Formula; System; Method; Remark; Result
bare WC(0001), ending in W; "reaction Ru(EtCp)2 → C14H17Ru* + H* (by C-H scission; Ru(EtCp)2 = bis(ethylcyclopentadienyl)ruthenium), 0.88 nm² cell, gas at 10 Pa"; transition-state theory on optB88-vdW//r²SCAN+rVV10; "r2SCAN+rVV10 missed its lab check on sticking probabilities; crowded by its periodic images; the adsorbed molecule has a nearly broken bond"; "Arrhenius parameter Ea for the rate constant from the adsorbed state at 250 °C 0.44 eV; log10 of the rate constant from the adsorbed state in s⁻¹ at 250 °C 9.8"
a-HfO2 slab with 6.7 surface OH per nm²; "reaction O-H* + Hf(NMe2)4 → O-Hf(NMe2)3* + HNMe2 (Hf(NMe2)4 = tetrakis(dimethylamido)hafnium) at a full inhibitor layer of (diethylamino)trimethylsilane (bound by SiMe3(NEt2) + H* → SiC3H9* + C4H11N; 2.5 per nm²), less one molecule per cell,, 1.19 nm² surface unit cell, gas-phase pressure of 10 Pa"; transition-state theory on rev-vdW-DF2//r²SCAN+rVV10; "not checked against measurements; from a constrained structure, not a true saddle; one patch of a glass that a learned potential made; the top may be a constrained point on the way into the layer; with estimated vibrations"; "Arrhenius parameter Ea for the rate constant from the adsorbed state at 250 °C 0.39 eV; log10 of the rate constant from the adsorbed state in s⁻¹ at 250 °C 8.3; decadic logarithm of the reaction probability per incident molecule at 250 °C -4.3"
a-SiO2 slab with 4.1 surface OH per nm²; "reaction O-H* + Hf(MeCp)2Me2 → O-Hf(MeCp)2Me* + CH4 (Hf(MeCp)2Me2 = dimethylbis(methylcyclopentadienyl)hafnium) at a full inhibitor layer of acetic acid (bound by AcOH + OH* → C2H3O2* + H2O; 3.4 per nm²), less one molecule per cell,, 1.45 nm² surface unit cell, gas-phase pressure of 10 Pa"; transition-state theory on optB88-vdW//r²SCAN+rVV10; "not checked against measurements; an unconfirmed saddle; one patch of a glass that a learned potential made; the slab has a lower form; with estimated vibrations"; "Arrhenius parameter Ea for the rate constant from the adsorbed state at 250 °C 0.59 eV; log10 of the rate constant from the adsorbed state in s⁻¹ at 250 °C 5.5; lg(k_rev/s⁻¹), T = 250 °C -12.5; decadic logarithm of the reaction probability per incident molecule at 250 °C -4.0"
a-Al2O3 slab with 7.2 surface OH per nm²; "reaction [C6H5N]H* + Mo(NMe2)4 → [C6H5N]Mo(NMe2)3* + HNMe2 (Mo(NMe2)4 = tetrakis(dimethylamido)molybdenum) at a full inhibitor layer of aniline (bound by aniline + OH* → C6H6N* + H2O; 4.5 per nm²), 1.11 nm² surface unit cell, gas-phase pressure of 10 Pa"; transition-state theory on rev-vdW-DF2//r²SCAN+rVV10; "not checked against measurements; from a constrained structure, not a true saddle; one patch of a glass that a learned potential made; the slab has a lower form; with estimated vibrations"; "Arrhenius parameter Ea for the rate constant from the adsorbed state at 250 °C 6.00 eV; log10 of the rate constant from the adsorbed state in s⁻¹ at 250 °C -48.4; decadic logarithm of the reaction probability per incident molecule at 250 °C -62.6"
hydroxylated m-ZrO2(-111) with 4.5 bridging OH/nm²; "reaction [C6H6N]* + Ru(tmm)(CO)3 → [C6H6N]Ru(tmm)(CO)2* + CO (Ru(tmm)(CO)3 = tricarbonyl(trimethylenemethane)ruthenium) at a full inhibitor layer of aniline (bound by aniline + OH* → C6H6N* + H2O; 2.3 per nm²), 1.33 nm² surface unit cell, gas-phase pressure of 10 Pa"; transition-state theory on ωB97M-V//r²SCAN+rVV10; "not checked against measurements; an unconfirmed saddle; with estimated vibrations"; "Arrhenius parameter Ea for the rate constant from the adsorbed state at 250 °C 1.90 eV; log10 of the rate constant from the adsorbed state in s⁻¹ at 250 °C -5.2; lg(k_rev/s⁻¹), T = 250 °C 8.0; decadic logarithm of the reaction probability per incident molecule at 250 °C -14.0"
clean (111) facet of Cu; "reaction HfCl4 → HfCl3* + Cl* at a full inhibitor layer of acetylacetone (enol) (bound by Hacac → C5H7O2* + ½ H2; 2.7 per nm²), less one molecule per cell,, 1.48 nm² surface unit cell, gas-phase pressure of 10 Pa"; transition-state theory on r²SCAN+rVV10; "not checked against measurements; its electronic state is in doubt; with estimated vibrations"; "Arrhenius parameter Ea for the rate constant from the adsorbed state at 250 °C 1.00 eV; log10 of the prefactor of the reaction from the adsorbed state in s⁻¹ at 250 °C 13.1; log10 of the rate constant from the adsorbed state in s⁻¹ at 250 °C 3.4; log10 of the forward rate per site in s⁻¹ at 250 °C, ignoring the reverse reaction 3.4"
clean (110) facet of W; "reaction Ta(NMe2)5 → Ta(NMe2)4* + NMe2* (Ta(NMe2)5 = pentakis(dimethylamido)tantalum) at a full inhibitor layer of acetylacetone (enol) (bound by Hacac → C5H7O2* + ½ H2; 2.7 per nm²), 1.48 nm² surface unit cell, gas-phase pressure of 10 Pa"; transition-state theory on optB88-vdW//r²SCAN+rVV10; "not checked against measurements; from a constrained structure, not a true saddle; with estimated vibrations"; "Arrhenius parameter Ea for the rate constant from the adsorbed state at 250 °C 5.09 eV; log10 of the rate constant from the adsorbed state in s⁻¹ at 250 °C -39.5; decadic logarithm of the reaction probability per incident molecule at 250 °C -50.6"
TiN (100), bare; "reaction RuCp2 → C10H9Ru* + H* (by C-H scission, with the H going to the surface's N; RuCp2 = bis(cyclopentadienyl)ruthenium) at a full inhibitor layer of pyridine (bound by pyridine → C5H4N* + ½ H2; 4.5 per nm²), less one molecule per cell,, 1.78 nm² surface unit cell, gas-phase pressure of 10 Pa"; transition-state theory on optB88-vdW//r²SCAN+rVV10; "not checked against measurements; a higher saddle may lie on the way; an unconfirmed saddle; other bonds change too; the inhibitors move aside, over an unknown barrier; with estimated vibrations"; "Arrhenius parameter Ea for the rate constant from the adsorbed state at 250 °C 2.08 eV; log10 of the rate constant from the adsorbed state in s⁻¹ at 250 °C -7.3; lg(k_rev/s⁻¹), T = 250 °C 10.8; log10 of the forward rate per site in s⁻¹ at 250 °C, ignoring the reverse reaction -13.5"
a-Si3N4 slab terminated by NH2 (4.3 nm⁻²) and NH (4.3 nm⁻²); "reaction [CH3O3S]* + Mo(CO)6 → [CH3O3S]Mo(CO)5* + CO at a full inhibitor layer of methanesulfonic acid (bound by MeSO3H + NH2* → CH3SO3* + NH3; 3.4 per nm²), less one molecule per cell,, 1.16 nm² surface unit cell, gas-phase pressure of 10 Pa"; transition-state theory on HSE06-D3(BJ)//r²SCAN+rVV10; "not checked against measurements; its edge-sharing tetrahedra may be unusually reactive; one patch of a glass that a learned potential made; the slab has a lower form; with estimated vibrations"; "Arrhenius parameter Ea for the rate constant from the adsorbed state at 250 °C 1.65 eV; log10 of the rate constant from the adsorbed state in s⁻¹ at 250 °C -3.1; lg(k_rev/s⁻¹), T = 250 °C 9.8; decadic logarithm of the reaction probability per incident molecule at 250 °C -13.1"
Si(100)-(2×1):H with one H per dimer atom; reaction Si-H* + Si3H8 → Si-SiH3* + SiH3(SiH3), 1.18 nm² surface unit cell, gas-phase pressure of 10 Pa; transition-state theory on optB88-vdW//r²SCAN+rVV10; r2SCAN+rVV10 missed its lab check on sticking probabilities; "Arrhenius parameter Ea for the rate constant from the adsorbed state at 250 °C 2.23 eV; log10 of the rate constant from the adsorbed state in s⁻¹ at 250 °C -8.8; lg(k_rev/s⁻¹), T = 250 °C -9.7; decadic logarithm of the reaction probability per incident molecule at 250 °C -21.1"
Cu2O(100) model of the Cu native oxide, with 5.6 bridging OH sites per nm²; "reaction O-H* + Ru(tmm)(CO)3 → O-Ru(CO)3(tmm·H)* (Ru(tmm)(CO)3 = tricarbonyl(trimethylenemethane)ruthenium) at a full inhibitor layer of (dimethylamino)trimethylsilane (bound by SiMe3(NMe2) + H* → SiC3H9* + C2H7N; 2.8 per nm²), less one molecule per cell,, 1.43 nm² surface unit cell, gas-phase pressure of 10 Pa"; transition-state theory on HSE06-D3(BJ)//r²SCAN+rVV10; "not checked against measurements; with estimated vibrations"; "Arrhenius parameter Ea for the rate constant from the adsorbed state at 250 °C 1.44 eV; log10 of the rate constant from the adsorbed state in s⁻¹ at 250 °C -1.0; lg(k_rev/s⁻¹), T = 250 °C 8.0; log10 of the forward rate per site in s⁻¹ at 250 °C, ignoring the reverse reaction -7.6"
a-Ta2O5 slab with 4.7 surface OH per nm²; "reaction O-H* + HfCl4 → O-HfCl3* + HCl at a full inhibitor layer of aniline (bound by aniline + OH* → C6H6N* + H2O; 3.9 per nm²), less one molecule per cell,, 1.27 nm² surface unit cell, gas-phase pressure of 10 Pa"; transition-state theory on rev-vdW-DF2//r²SCAN+rVV10; "not checked against measurements; one patch of a glass that a learned potential made; the slab has a lower form; with estimated vibrations"; "Arrhenius parameter Ea for the rate constant from the adsorbed state at 250 °C 0.79 eV; log10 of the rate constant from the adsorbed state in s⁻¹ at 250 °C 5.5; lg(k_rev/s⁻¹), T = 250 °C 8.6; decadic logarithm of the reaction probability per incident molecule at 250 °C -4.1"
a-TiO2 slab with 4.1 surface OH per nm²; "reaction [C4H9S]* + MoCl5 → Cl* + [C4H9S]MoCl4 at a full inhibitor layer of butanethiol (bound by BuSH + OH* → C4H9S* + H2O; 2.7 per nm²), 1.46 nm² surface unit cell, gas-phase pressure of 10 Pa"; transition-state theory on rev-vdW-DF2//r²SCAN+rVV10; "not checked against measurements; from a constrained structure, not a true saddle; one patch of a glass that a learned potential made; the products lie above the transition state; with estimated vibrations"; "Arrhenius parameter Ea for the rate constant from the adsorbed state at 400 °C 0.20 eV; log10 of the rate constant from the adsorbed state in s⁻¹ at 400 °C 11.7; decadic logarithm of the reaction probability per incident molecule at 400 °C 0.0"
Ru(0001), with a quarter layer of O in hcp hollows (2×2); reaction MoF6 → MoF5* + F*, 1.01 nm² cell, gas at 10 Pa; transition-state theory on r²SCAN+rVV10; this method missed its lab check on sticking probabilities; "Arrhenius parameter Ea for the rate constant from the adsorbed state at 250 °C 0.05 eV; log10 of the prefactor of the reaction from the adsorbed state in s⁻¹ at 250 °C 12.4; log10 of the rate constant from the adsorbed state in s⁻¹ at 250 °C 11.9; log10 of the forward rate per site in s⁻¹ at 250 °C, ignoring the reverse reaction 4.2"
(2×1)-reconstructed Si0.5Ge0.5(100) with each dimer atom capped by one H; reaction aniline → NHPh* + H* (by N-H scission, opening one of the surface's Si-Ge bonds), 1.22 nm² surface unit cell, gas-phase pressure of 10 Pa; transition-state theory on rev-vdW-DF2//r²SCAN+rVV10; "this method missed its lab check on sticking probabilities; one random arrangement of the alloy"; "Arrhenius parameter Ea for the rate constant from the adsorbed state at 250 °C 0.85 eV; log10 of the rate constant from the adsorbed state in s⁻¹ at 250 °C 3.1; lg(k_rev/s⁻¹), T = 250 °C 3.2; log10 of the forward rate per site in s⁻¹ at 250 °C, ignoring the reverse reaction -6.1"
bare NiSi(010), in the setting Pnma, whose b is the shortest axis; "reaction SiMe3(NMe2) → C5H14NSi* + H* (by C-H scission; SiMe3(NMe2) = (dimethylamino)trimethylsilane), 1.13 nm² cell, gas at 10 Pa"; transition-state theory on r²SCAN+rVV10; "this method missed its lab check on sticking probabilities; the slab has a lower form; with estimated vibrations"; "Arrhenius parameter Ea for the rate constant from the adsorbed state at 250 °C 0.91 eV; log10 of the prefactor of the reaction from the adsorbed state in s⁻¹ at 250 °C 12.3; log10 of the rate constant from the adsorbed state in s⁻¹ at 250 °C 3.6; lg(k_rev/s⁻¹), T = 250 °C 7.3; decadic logarithm of the reaction probability per incident molecule at 250 °C -1.6"